DFT results

Calculations on the fluorine-manganese pair (F(N)–Mn(Ga)) in wurtzite GaN (P6_3mc) (charge state +2, Cs symmetry) with RPBE at r²SCAN's lattice yield an average F–Ga bond length over 3 bonds to the defect F of 2.166 Å.